According to DFT (PBEsol), antifluorite Mg2Ge has a volume per atom of 21 Å^3/atom. At the PET-OMAD-S (machine-learned potential) level, ordered Sc0.5In0.5N [P-4m2] (+2% isotropic strain within the (001) plane) shows a volume per atom of 15 Å^3/atom. At the B3LYP level, α-Zr2N2S (pressure: 8 GPa) shows a computed direct band gap of 3.059 eV. At the DFT-LDA level, beta-cristobalite-type GeO2 [I-42d] shows a me* of 0.47 m_e.